Compound & System & Theory & Remark & Segregation energy from a substitutional site in bulk RuAl (negative if bound) (mean per antisite atom) [eV] \\
\hline
asymmetric Σ27 35.4° (1 -4 1)/(-11 -4 5) GB in CsCl-type RuAl with Ru on Al sites & lowest arrangement found, 3.53 antisite atoms per nm² & r2SCAN meta-GGA & not checked against measurements & -0.52 \\